Simulation summary

Task: estimate the HLE17 result for CsBH4(001) (F-43m, #216) (3.6 Å thin film).
Answer: E_vac − E_CBM 1.3 eV

Task: estimate the DFT (r2SCAN) result for a (101) slab of lanthanum tantalum oxide LaTaO4 (I4_1/a, #88) (9.7 Å thin film).
Answer: E_vac − E_CBM 0.8 eV